Calculated properties

Crystal, Symmetry, System, Theory, Remark, Result
low quartz (silica), -, gold substitutional on silicon (Au_Si), DD-RSH-CAM, this charge state isn't settled, "distance from the Au atom to its nearest neighbour, O (charge -1) 1.90 Å; displacement of the Au atom from the lattice site (charge -1) 0.01 Å; distance from the Au atom to its nearest neighbour, O (charge -2) 1.96 Å; displacement of the Au atom from the lattice site (charge -2) 0.79 Å; distance from the Au atom to its nearest neighbour, O (charge -3) 2.02 Å; displacement of the Au atom from the lattice site (charge -3) 0.81 Å"
low-density a-InGaZnO₄ (ρ = 4.75 g/cm³), -, "H atom (neighbours Zn at 1.67 Å (which has 3 O), In at 2.12 Å (4 O); nearest O at 2.61 and 2.64 Å) at interstitial H (charge -1; as H on metal; nearest metals Zn at 1.7 Å, In at 2.1 Å, Zn at 2.9 Å, In at 2.9 Å and Ga at 3.3 Å)", LAK on r2SCAN geometries, "such values missed their lab check, which had only other elements; a learned potential made the glass; usually not the lowest form at this charge", quadrupole coupling C_Q of ²H 0.047 MHz; field-gradient asymmetry η 0.34
"CF₃ on (1×1)-H/Ru(0001), H at fcc sites", -, "coverage 0.99 per nm², intact", vdW-DF2, "not checked against measurements; at best metastable, as a reacted form is lower in r2SCAN+rVV10", adsorption energy (negative if bound) -1.25 eV
beta-silicon nitride, "P6₃/m, #176", "bismuth substitutional on silicon (Bi_Si), net spin 0 μB at charge -1 and 1 μB at charge -2", hybrid DFT (HSE06), it has rearranged away from the named sites, transition level above valence band (-1/-2) 4.85 eV; transition level below conduction band (-1/-2) 0.92 eV
bare monoclinic HfO2(-111), -, "Cl atom (bonded to 2 Hf of the surface) of reacted Cl2 (split into Cl (on O) and Cl (on Hf)), coverage 0.76 per nm²", r2SCAN on r2SCAN+rVV10 geometries, other products may be lower, "Bader charge of Cl (ground state) -0.70 e; Bader charge of Cl (with the core hole, counting its charge) 0.03 e; adsorbate's gain of Bader electrons with the core hole (which overstates the charge transfer) 0.24"
"mono-F-terminated Si(111), one F per top-layer Si", -, "etch step (*Si)3SiF + Cl(g) → (*Si)2SiClF + *Si• (Cl• breaking the Si-Si back bond), 1.15 nm² cell", HSE06-D3(BJ)//r2SCAN+rVV10, this method missed its lab check on barriers; a barrierless path may exist; its electronic state is in doubt; semilocal DFT tends to lower or remove radicals' barriers; the saddle may be that of another motion, activation barrier (from an intermediate) 0.30 eV; reverse barrier (from an intermediate) 0.52 eV; overall barrier (largest rise from any state to a later one) 0.38 eV
ordered Hf₀.₅Zr₀.₅O₂, "Cmmm, #65", silicon substitutional on zirconium (Si_Zr), DD-RSH-CAM, -, transition level above valence band (+4/+1) 1.58 eV; transition level below conduction band (+4/+1) 4.87 eV; transition level above valence band (+1/0) 1.80 eV; transition level below conduction band (+1/0) 4.65 eV
CH₃C(CH₂)O* dissociation into CH₃CO* and CH₂* on Mo(110), -, -, r2SCAN+rVV10//rev-vdW-DF2, not checked against measurements, reaction energy (each species adsorbed separately) -0.30 eV